Computed values

Q: What does r2SCAN give for Sc2NiP2 (space group P6_3/mmc)?
A: The wavelength (dip in reflectance) is 430 nm and the reflectance (dip in reflectance) is 37 %.

Q: What does r2SCAN give for Y3Ir9Sn3Si2 (space group P-62m)?
A: The states at the Fermi level per eV per atom of its element (Y 4d) is 0.22, the states at the Fermi level per eV per atom of its element (Ir 5d) is 0.27, the states at the Fermi level per eV per atom of its element (Sn 5s) is 0.042, the states at the Fermi level per eV per atom of its element (Sn 5p) is 0.13 and the states at the Fermi level per eV per atom of its element (Si 3p) is 0.11.

Task: estimate the r2SCAN result for SrRh2Al8 (space group Pbam).
Answer: nearest neighbours (Rh–Al) 2.38 Å and nearest neighbours (Sr–Al) 3.21 Å

Task: estimate the r2SCAN result for MgZr6Bi (space group Amm2).
Answer: interband ε2 (0.5 eV) 82, interband ε2 (0.75 eV) 66, interband ε2 (1 eV) 51, interband ε2 (1.25 eV) 39, interband ε2 (1.5 eV) 33 and interband ε2 (2 eV) 23

Q: What does r2SCAN give for Ta6MnFe5 (space group Immm)?
A: The site moments (Mn) is 0.12 μB.

Task: estimate the r2SCAN result for VAgAl2 (space group P4/mmm).
Answer: formation energy -0.16 eV per atom

Task: estimate the r2SCAN+rVV10 result for Bi3Te2Se2 (space group C2/m).
Answer: unscreened plasma energy of free electrons 2.77 eV, least unscreened plasma energy over polarisations 1.56 eV, lowest plasmon 15.47 eV, sunlight absorbed by an opaque piece 51 %, daylight through a 10 nm film 15 % and width of hyperbolic range 0.02 eV

Task: estimate the r2SCAN+U result for NiCr3O6 (space group R3).
Answer: gap slope with pressure -4.4 meV/GPa, calculated gap slope with log volume 0.99 eV, calculated least direct gap slope with log volume 1.10 eV, log moment slope with log volume 0.29 and hydrostatic bulk modulus 227 GPa

Task: estimate the r2SCAN result for Sc3Cu4 (space group I4/mmm).
Answer: electrons per atom (filled shells, Sc 3d) 2.0, band centre from the Fermi level (filled shells, Sc 3d) -1.63 eV, electrons per atom (filled shells, Cu 3d) 9.7 and band centre from the Fermi level (filled shells, Cu 3d) -3.22 eV

Task: estimate the r2SCAN+rVV10 result for IrIBr6 (space group C2/m).
Answer: field gradient Vzz (I) 151 ×10²¹ V/m², field gradient's asymmetry (I) 0.01, quadrupole coupling size (I) 2514 MHz and highest NQR line (I) 754 MHz

Q: What does r2SCAN give for NdScSi (space group I4/mmm)?
A: The net moment without 4f moments is 0.99 μB per formula unit, the magnetisation without 4f moments is 0.16 T and the spin polarisation at Fermi level percent without 4f moments is 44.

Task: estimate the HSE06 result for PuBr4 (space group C2/m).
Answer: calculated least direct gap 1.45 eV